DFT results

r2SCAN run on Zn5Ga2 [Ibam] finished: width of hyperbolic range = 0.00 eV, mean interband ε2 from 800 to 2500 nm = 95
r2SCAN run on Nb3Mo2Pd [No. 123] finished: width of hyperbolic range = 0.00 eV, mean interband ε2 from 800 to 2500 nm = 56
r2SCAN run on Fe4Zn [No. 69] finished: width of hyperbolic range = 0.00 eV, mean interband ε2 from 800 to 2500 nm = 27
r2SCAN run on Rh3Ga2Al2 [No. 166] finished: width of hyperbolic range = 0.00 eV, mean interband ε2 from 800 to 2500 nm = 24
r2SCAN run on ErHg3 [No. 194] finished: width of hyperbolic range = 0.00 eV, mean interband ε2 from 800 to 2500 nm = 50
r2SCAN run on LaPt2Sn2 [No. 11] finished: width of hyperbolic range = 0.00 eV, mean interband ε2 from 800 to 2500 nm = 35
r2SCAN run on LaNi5Ge2 [No. 71] finished: width of hyperbolic range = 0.00 eV, mean interband ε2 from 800 to 2500 nm = 45
r2SCAN run on Pd8Pt2Sn [No. 12] finished: width of hyperbolic range = 0.00 eV, mean interband ε2 from 800 to 2500 nm = 62